At the DFT-r2SCAN level, an O atom (bonded to 1 In, 1 Ga and 1 Zn; 2.86 Å from the defect) at an O vacancy holding one H (charge +1; as H on metal; the missing O was bonded to 2 Ga and 1 Zn; nearest metals Ga at 1.7 Å, Zn at 1.8 Å, Ga at 2.1 Å, Zn at 3.6 Å and In at 3.6 Å) in a-InGaZnO4 obtained at a quenching rate of 3 K ps⁻¹ (remark: such values missed their lab check; a learned potential made the glass; includes a lasting rearrangement of the glass) shows a C_Q (e²qQ/h) of ¹⁷O of 5.25 MHz and an electric field gradient asymmetry parameter of 0.15.